Simulation summary

* FeRh₃AlGa (I4/mmm, tetragonal): r²SCAN density of states within about 0.4 eV of the Fermi level 0.412 states/eV per atom, spin polarisation near the Fermi level -44.79 %, highest zone-centre vibration of the computed cell 330.7 cm⁻¹, largest spin moment on one atom 3.450 μB, energy of mixing from FeRh3Al2 and FeRh3Ga2 in the P4/mmm structure 1.000 meV/atom